First-principles data

Zr4CBi2N (space group P-3m1) by r2SCAN => spectral width of the hyperbolic regime 0.00 eV, average interband ε₂ between 800 and 2500 nm 31
La5CoAl2 (space group Pbam) by r2SCAN => spectral width of the hyperbolic regime 0.00 eV, average interband ε₂ between 800 and 2500 nm 43
Be2Ni3Si2 (space group #160) by r2SCAN => spectral width of the hyperbolic regime 0.00 eV, average interband ε₂ between 800 and 2500 nm 24
SnAu3Sr4 (space group #25) by r2SCAN => spectral width of the hyperbolic regime 0.00 eV, average interband ε₂ between 800 and 2500 nm 24
Ag5MgLa4 (space group #123) by r2SCAN => spectral width of the hyperbolic regime 0.00 eV, average interband ε₂ between 800 and 2500 nm 28
Cu2MgSc2 (space group #127) by r2SCAN => spectral width of the hyperbolic regime 0.00 eV, average interband ε₂ between 800 and 2500 nm 36
AlFe2Ge (space group #123) by r2SCAN => spectral width of the hyperbolic regime 0.00 eV, average interband ε₂ between 800 and 2500 nm 23
Ga2Au2Ni (space group #11) by r2SCAN => spectral width of the hyperbolic regime 0.00 eV, average interband ε₂ between 800 and 2500 nm 47